At the DFT (r2SCAN) level, TiNb2WC4 (P3m1) shows a net moment of 0.00 μB/atom.
According to r2SCAN+rVV10, CrSbTe3 (Pnma) has an energy of formation of -0.29 eV/atom.